DFT results

Bi2GaZr3TaHf2 (space group Amm2); DFT-LDA (remark: doubtful: the reference from which the result counts may be unsound); energy of mixing from Hf3Zr3GaBi2 and Ta3Zr3GaBi2 in the P-62m structure: -3.307 meV/atom